Simulation summary

We ran PW91 on HfCo$_6$Ge$_6$ (P6/mmm, no. 191) and found that its density of states within about 0.4 eV of the Fermi energy is 0.683 states/eV per atom.

We ran DFT-PBE on SrMg (Pm$\bar{3}$m, no. 221) (remark: without LO-TO splitting) and found that its highest optical phonon frequency at Γ is 164 cm⁻¹.